Simulation summary

formula, space group, system, theory, remark, result
In2Zn2CdO6, No. 160, P = 10 GPa, Hartree-Fock, -, lowest optical phonon at the zone centre (negative if imaginary) 47.15 cm⁻¹
A15 Mo3Ge, Pm-3n, -, PBEsol+DMFT, -, largest lasting moment of a d shell in the paramagnet 0.073 μB; largest instantaneous moment of a d shell 1.748 μB; mass enhancement of the quasiparticles 1.100
Si4GeC3, P-43m, -1.6% biaxial strain in the (001) plane, HSE06 hybrid DFT, -, theoretical band gap 0.00 eV
Pt2Ti2GeSi, No. 160, -, HSE06 hybrid DFT, -, theoretical band gap 1.68 eV
ordered HgS0.75Te0.25, No. 38, -, OFR2, -, volume 27.9 Å³/atom
ZnCdMgO3, No. 156, -, PBEsol+U, doubtful, hole mass (harmonic mean over directions) 0.604 m_e
Au2Cs3Br, No. 71, -, PET-OMat-S (machine-learned potential), -, shear modulus (Hill average) 4.45 GPa; Young's modulus (Hill average) 11.36 GPa; Poisson's ratio (Hill average) 0.277; longitudinal speed of sound in a polycrystal 1.748 km/s; transverse speed of sound in a polycrystal 0.971 km/s; elastic Debye temperature 86.71 K
Fe9Ge, C2/m, at 20 GPa, DFT (PBEsol), -, density of states within about 0.2 eV of the Fermi level 0.921 states/eV per atom; spin polarisation near the Fermi level 13.30 %; largest spin moment on one atom 2.177 μB
SnMg3CaN4, No. 8, -, r2SCAN meta-GGA, -, static dielectric constant 25.9
PbSn7Ir4, No. 215, -, DFT (PBEsol), -, transverse speed of sound in a polycrystal 1.805 km/s; elastic Debye temperature 217.1 K
TaAl2, P6/mmm, on the lattice of ZrAl2, SevenNet-l3i5 (machine-learned potential), without LO-TO splitting, highest zone-center phonon 401 cm-1
ZnSc2C, No. 194, -, DFT (PBEsol), -, density of states within about 0.2 eV of the Fermi level 0.934 states/eV per atom; shear modulus (Hill average) 25.72 GPa; Young's modulus (Hill average) 69.54 GPa; elastic constant C11 153.8 GPa; elastic constant C12 62.63 GPa; elastic constant C13 44.20 GPa
Hg2SeS, P-4m2, -, r2SCAN meta-GGA, -, theoretical band gap 0.00 eV
Sr4OSe3, No. 166, -, optPBE-vdW, -, hole mass (harmonic mean over directions) 0.497 m_e
TaTi3C, No. 221, -, r²SCAN+D3(BJ)+SOC, -, density of states within about 0.2 eV of the Fermi level 0.903 states/eV per atom
TaSi3C4, No. 160, -, OFR2, -, volume 11.4 Å³/atom